RPA+rSE@PBEsol//r2SCAN+rVV10 predicts that GaMe3 adsorbed on bare monoclinic HfO2(-111) (undissociated, 0.76 molecules/nm²) (remark: not checked against measurements) has an adsorption energy (negative if bound) of -1.56 eV.
RPBE//rev-vdW-DF2 gives Si$_{3}$H$_{8}$ on Si-terminated TaSi$_{2}$(10$\bar{1}$2) (remark: the same calculation in rev-vdW-DF2 missed its lab check; some starts fell apart, so it may be short-lived) an adsorption energy (negative if bound) of -0.08 eV and a formation energy (against SiH4(g) and H2(g)) of 0.12 eV.
vdW-DF2 predicts that C₅H₅N on bare Ti(0001) (undissociated, 0.84 molecules/nm²) (remark: the same calculation in r2SCAN+rVV10 missed its lab check) has an adsorption energy (negative if bound) of -2.85 eV.
rev-vdW-DF2//r2SCAN+rVV10 gives WF$_{6}$ adsorbate on 4H-SiC(0001) with a complete Si–H termination layer (undissociated, 1.02 molecules/nm²) (remark: not checked against measurements) an adsorption energy (negative if bound) of -0.18 eV.
rev-vdW-DF2//r2SCAN+rVV10 gives NH$_{2}$ adsorbed on a freestanding MoS$_{2}$ monolayer with one S vacancy per 16 top-layer S sites (undissociated, 0.72 molecules/nm²) (remark: not checked against measurements) an adsorption energy (negative if bound) of -3.14 eV.
RPBE//rev-vdW-DF2 gives HF adsorbed on Ir(211) precovered with 12.8 F per nm² (1.09 nm² cell) (remark: the same calculation in rev-vdW-DF2 missed its lab check on clean surfaces; the layer rearranges into a higher form than its reference, and a lower one may exist; an adsorbed state may be short-lived) an adsorption energy (negative if bound) of 0.33 eV.
RPBE-D3//r2SCAN+rVV10 gives HBr on unpassivated GaAs(110) (undissociated, 0.74 molecules/nm²) (remark: the same calculation in r2SCAN+rVV10 missed its lab check; at best metastable, as a reacted form is lower in r2SCAN+rVV10) an adsorption energy (negative if bound) of -0.30 eV.
r2SCAN+rVV10//rev-vdW-DF2 gives adsorbed Al(CH$_{3}$CH(CH$_{2}$)CH$_{3}$)2F on the Al–Co-terminated (110) surface of CoAl (remark: the same calculation in rev-vdW-DF2 missed its lab check; some starts fell apart, so it may be short-lived; the slab's lower magnetic state isn't used) an adsorption energy (negative if bound) of -2.25 eV and a formation energy (against Al(s), CH4(g), HF(g) and H2(g)) of 2.18 eV.